{"formula": "GaSiTi6", "sg": "Pm-3", "xc": "PET-OMat-S (machine-learned potential)", "longitudinal speed of sound in a polycrystal [km/s]": 6.081, "transverse speed of sound in a polycrystal [km/s]": 3.255, "elastic Debye temperature [K]": 430.1}
{"formula": "LiPRhY", "sg": "F-43m", "xc": "r2SCAN meta-GGA", "formation energy [eV/atom]": -0.84}
{"formula": "AgInSn", "sg": "P42/mmc", "xc": "HISS", "calculated band gap [eV]": 0.00}
{"formula": "CdCs2F6Na", "sg": "Fm-3m", "case": "ε_biax = +3.6% in the (001) plane", "xc": "HSE06 hybrid DFT", "lowest optical phonon at the zone centre (negative if imaginary) [cm⁻¹]": 60.57}
{"formula": "CN3Ti4", "sg": "Cmmm", "xc": "r2SCAN meta-GGA", "density of states within about 0.2 eV of the Fermi level [states/eV per atom]": 0.362}
{"formula": "Mn2As", "sg": "P4/nmm", "xc": "SevenNet-l3i5 (machine-learned potential)", "formation energy [eV/atom]": -0.22}
{"formula": "Ag2CdSiTe4", "sg": "I-42m", "xc": "r2SCAN meta-GGA", "bulk modulus [GPa]": 45}
{"formula": "rock-salt ScSe", "sg": "Fm-3m", "case": "+2% biaxial strain in the (001) plane", "xc": "MS1", "density of states within about 0.2 eV of the Fermi level [states/eV per atom]": 0.628, "mean Fermi velocity [10⁵ m/s]": 6.469, "energy relative to the unstrained cell [meV/atom]": 8.932, "mean in-plane stress, positive in tension [GPa]": 3.836}
{"formula": "CdIn6W3Zn2", "sg": "Fmmm", "xc": "HSE06 hybrid DFT", "calculated band gap [eV]": 0.00}
{"formula": "BiCaCdK2Sb", "sg": "I212121", "xc": "HSE06 hybrid DFT", "calculated band gap [eV]": 0.94}
{"formula": "AlBaGe2In", "sg": "P3m1", "xc": "DFT (PBEsol)", "remark": "doubtful", "resistivity from phonons at 300 K (in the basal plane) [μΩ cm]": 55.19, "resistivity from phonons at 300 K (along c) [μΩ cm]": 131.1, "electron-phonon coupling constant λ": 0.214, "electrons' mean free path at 300 K [nm]": 12.53}
{"formula": "InNa2S4Sc", "sg": "P-3m1", "xc": "r²SCAN0", "volume [Å³/atom]": 20.6}
{"formula": "As3BrHg2", "sg": "C2/c", "xc": "r2SCAN meta-GGA", "formation energy [eV/atom]": -0.25}
{"formula": "GeW", "sg": "P213", "case": "[111] axis strained uniaxially by -4.5%", "xc": "r2SCAN meta-GGA", "remark": "without LO-TO splitting", "highest zone-center phonon [cm-1]": 320}
{"formula": "9R perovskite barium metasilicate", "case": "ε_biax = -1.2% in the (11-20) plane", "xc": "r2SCAN meta-GGA", "energy relative to the unstrained cell [meV/atom]": 3.913, "mean in-plane stress, positive in tension [GPa]": -4.508}
{"formula": "YSeO", "sg": "Cmce", "xc": "BLYP", "calculated smallest direct gap [eV]": 1.243}